Computed values

[DFT-PBEsol] EuTaSe₄ [C2/c, monoclinic]: mean first-shell distance at the Se site = 2.537 angstrom
[DFT (r2SCAN)] CdGa₄Se₇ [C2/c, monoclinic]: mean first-shell distance at the Se site = 2.418 angstrom
[r2SCAN+D3(BJ)] C₄H₁₀N₂Se₄ [P2₁/c, monoclinic]: mean first-shell distance at the Se site = 1.868 angstrom
[HSE06+D3] C4H6N6Se3 [C2/c]: mean first-shell distance at the Se site = 1.831 angstrom
[DFT-PBEsol] KBi₂NbSe₆ [C2/m, monoclinic]: mean first-shell distance at the Se site = 3.029 angstrom
[DFT (r2SCAN)] WPSe₅ [C2/c, monoclinic]: mean first-shell distance at the Se site = 2.322 angstrom
[DFT (r2SCAN)] BaSeCl [C2/m, monoclinic]: mean first-shell distance at the Se site = 2.404 angstrom